Computed values

r²SCAN molecular dynamics gives one impact of a neutral 25 eV Ar atom on initially bare TiN(100), after adding 8.4 Cl per nm² (incident normally, aim point 0.1 Å from the uppermost atom, Cl, path passing Cl 2.2 Å above the top at 0.10 Å and Ti at the top at 0.10 Å, slab at 0 K, depth is distance below the host's highest atom, negative above it) (remark: one trajectory, not a mean) a kinetic energy of the projectile (at 62.6 fs) of 1.68 eV, a kinetic energy of the projectile (at 85.7 fs) of 1.79 eV, a kinetic energy of the projectile (at 108.1 fs) of 1.81 eV and a kinetic energy of the projectile (at 129.8 fs) of 1.82 eV.
r²SCAN molecular dynamics predicts that one impact of a neutral 25 eV Ar atom on tetragonal α-cristobalite SiO2(101) with single silanols (4.9 per square nanometre) and 2.5 added HCl per square nanometre (incident along the normal, on a line that passes 1.64 Å from O 0.3 Å below the top and 1.97 Å from H at the top, slab at 0 K, at the moment of the greatest force on the projectile) (remark: the total energy wasn't well conserved; one trajectory, not a mean) has a kinetic energy of the projectile of 3.74 eV.
r²SCAN molecular dynamics gives one impact of a neutral 50 eV Ar atom on chlorinated monoclinic HfO2(-111) with 2.3 terminal and 6.9 bridging Cl per nm² (perpendicular incidence, impact site 0.1 Å from the centre of the largest hollow among the top atoms, path missing O (0.6 Å below the top) by 0.14 Å and Hf (0.1 Å below the top) by 1.89 Å, slab temperature 0 K, depth origin at the host's highest atom, increasing downward) (remark: one trajectory, not a mean) a kinetic energy of the projectile (at 0.8 fs) of 50.02 eV, a kinetic energy of the projectile (at 5 fs) of 49.96 eV, a kinetic energy of the projectile (at 9.2 fs) of 49.53 eV, a kinetic energy of the projectile (at 13.4 fs) of 48.07 eV, a kinetic energy of the projectile (at 17.7 fs) of 45.24 eV and a kinetic energy of the projectile (at 22.2 fs) of 41.74 eV.
r²SCAN molecular dynamics predicts that one impact of a neutral 25 eV Ar atom on bare (0001) surface of β-Si3N4 in a reconstructed form (0° off-normal, 0 K slab, initial line of flight 1.78 Å from N (z = 0.8 Å) and 0.46 Å from Si (z = 1.9 Å), depth z positive into the slab from the outermost host atom) (remark: one trajectory, not a mean) has a kinetic energy of the projectile (at 1.2 fs) of 25.03 eV, a kinetic energy of the projectile (at 7.1 fs) of 24.89 eV, a kinetic energy of the projectile (at 13.1 fs) of 23.94 eV, a kinetic energy of the projectile (at 19.2 fs) of 20.49 eV, a kinetic energy of the projectile (at 26.4 fs) of 9.94 eV and a kinetic energy of the projectile (at 28.3 fs) of 6.58 eV.